DFT results

compound & space group & system & theory & remark & result \\
\hline
SbNS$_2$Cl$_6$ & No. 71 & - & PET-OMat-S+D3(BJ) (machine-learned potential) & - & softest optical mode frequency at q = 0 (negative if unstable) -25.12 1/cm \\
Nb$_2$GaC MAX phase & - & +0.8% biaxial strain in the (10-10) plane & r2SCAN & without LO-TO splitting & highest-frequency Γ mode without LO–TO splitting 635 1/cm \\
Mo2O3 & R-3c & +1% uniaxial strain along [11-20] & r2SCAN & - & softest optical mode frequency at q = 0 (negative if unstable) 236.2 1/cm \\
Na$_2$HfBr$_2$I$_4$ & No. 12 & - & LAK & - & computed band gap 2.69 eV \\
CsVN$_2$ & No. 227 & - & LDA & - & formation energy from the elements -1.05 eV/atom \\
CdGa2PbAs4 & I-42m & - & HSE06 & - & formation energy from the elements -0.23 eV/atom \\
ScRh$_2$NiB & No. 123 & +3% biaxial strain in the (110) plane, other dimensions held & HSE06 & - & computed band gap 0.00 eV \\
Ru$_2$Pt$_3$ & No. 166 & +2.4% biaxial strain in the (0001) plane & r2SCAN & - & softest optical mode frequency at q = 0 (negative if unstable) 54.86 1/cm \\